When La-doped polar orthorhombic ZrO2 (Pca2₁) with La on 6.25% of cation sites and charge-compensating vacancies on 1.56% of O sites (in-plane lattice fixed to the polar phase's (001) plane at -3% biaxial strain, most stable orientation of this phase, one Zr30La2O63 special quasirandom structure) is calculated with r²SCAN+rVV10, the mean Bader charge of La is 2.13 e, the mean Bader charge of Zr is 2.68 e and the mean Bader charge of O is -1.34 e.